First-principles data

compound; case; functional; remark; result
gaseous SnCl4(NCMe); NCMe: acetonitrile; PBE0-D3(BJ); -; "d_min(Sn-Cl), central atom to ligand 2.307 Å; maximum centre–ligand Sn–Cl bond distance 2.328 Å; Sn-N bond length (central atom to ligand) 2.517 Å; intrinsic atomic orbital partial charge on the central tin 1.31 e; net Bader charge on the Sn center 2.14 e"
gaseous SnCl2(thf)⁻; doublet, in loosely held pieces, anion of: dichloro(tetrahydrofuran)tin; ωB97X-D3(BJ); -; "shortest tin–chlorine distance 2.481 Å; Sn–O interatomic distance 5.206 Å"
gaseous SnCl3(acac); name: (acetylacetonato)trichlorotin; ωB97X-D3(BJ); -; "minimum center–ligand bond length r(Sn–Cl) 2.295 Å; longest centre–ligand distance r_max(Sn–Cl) 2.319 Å; minimum center–ligand bond length r(Sn–O) 2.040 Å; longest centre–ligand distance r_max(Sn–O) 2.120 Å; θ_min(Cl–Sn–Cl) 98 deg; widest angle at tin between two Sn–Cl bonds 121 deg"
gaseous SnCl3(SMe); -; PBE0-D3(BJ); -; "d_min(Sn-Cl), central atom to ligand 2.298 Å; maximum centre–ligand Sn–Cl bond distance 2.311 Å; Sn-S bond length (central atom to ligand) 2.358 Å; intrinsic atomic orbital partial charge on the central tin 1.20 e; net Bader charge on the Sn center 1.93 e"
gaseous SnCl2(OMe2); name: dichloro(dimethyl ether)tin; ωB97X-D3(BJ); -; "minimum center–ligand bond length r(Sn–Cl) 2.381 Å; longest centre–ligand distance r_max(Sn–Cl) 2.395 Å; Sn–O interatomic distance 2.358 Å; chlorine–tin–chlorine angle 97 deg; smallest angle subtended at tin by its chlorine and oxygen neighbours 86 deg; largest chlorine–tin–oxygen bond angle 90 deg"
gaseous SnCl3(OSiH3)⁺; doublet, cation of: trichloro(siloxo)tin; ωB97X-D3(BJ); the ion is at best metastable; "minimum center–ligand bond length r(Sn–Cl) 2.239 Å; longest centre–ligand distance r_max(Sn–Cl) 2.252 Å; Sn–O interatomic distance 2.076 Å; θ_min(Cl–Sn–Cl) 116 deg; widest angle at tin between two Sn–Cl bonds 118 deg; smallest angle subtended at tin by its chlorine and oxygen neighbours 100 deg"
gaseous SnCl3(acac)⁻; doublet, anion of: (acetylacetonato)trichlorotin; ωB97X-D3(BJ); -; "minimum center–ligand bond length r(Sn–Cl) 2.446 Å; longest centre–ligand distance r_max(Sn–Cl) 2.504 Å; minimum center–ligand bond length r(Sn–O) 2.099 Å; longest centre–ligand distance r_max(Sn–O) 2.287 Å; θ_min(Cl–Sn–Cl) 96 deg; widest angle at tin between two Sn–Cl bonds 167 deg"
gaseous SnCl2(NH2)⁻; singlet, anion of: amidodichlorotin; ωB97X-D3(BJ); -; "minimum center–ligand bond length r(Sn–Cl) 2.491 Å; longest centre–ligand distance r_max(Sn–Cl) 2.508 Å; Sn–N interatomic distance 2.091 Å; chlorine–tin–chlorine angle 99 deg; smallest angle subtended at tin by its chlorine and nitrogen neighbours 92 deg; largest chlorine–tin–nitrogen bond angle 94 deg"
gaseous SnCl3(NEtMe); -; PBE0-D3(BJ); -; "d_min(Sn-Cl), central atom to ligand 2.302 Å; maximum centre–ligand Sn–Cl bond distance 2.322 Å; Sn-N bond length (central atom to ligand) 2.005 Å; intrinsic atomic orbital partial charge on the central tin 1.33 e; net Bader charge on the Sn center 2.08 e"
gaseous SnCl3(OSiH3)⁻; doublet, anion of: trichloro(siloxo)tin; ωB97X-D3(BJ); -; "minimum center–ligand bond length r(Sn–Cl) 2.394 Å; longest centre–ligand distance r_max(Sn–Cl) 2.502 Å; Sn–O interatomic distance 1.981 Å; θ_min(Cl–Sn–Cl) 102 deg; widest angle at tin between two Sn–Cl bonds 151 deg; smallest angle subtended at tin by its chlorine and oxygen neighbours 93 deg"
gaseous SnCl4(NHMe2)⁻; doublet, anion of: tetrachloro(dimethylamine)tin; ωB97X-D3(BJ); -; "minimum center–ligand bond length r(Sn–Cl) 2.395 Å; longest centre–ligand distance r_max(Sn–Cl) 2.559 Å; Sn–N interatomic distance 2.509 Å; θ_min(Cl–Sn–Cl) 96 deg; widest angle at tin between two Sn–Cl bonds 153 deg; smallest angle subtended at tin by its chlorine and nitrogen neighbours 77 deg"